Compound & Symmetry & Theory & Remark & Energy relative to the P6/mmm structure [meV/atom] \\
\hline
WS$_3$ & P-42$_1$m, tetragonal & DFT (LDA) & doubtful: it includes the strain energy of another functional's geometry & -3.21 \\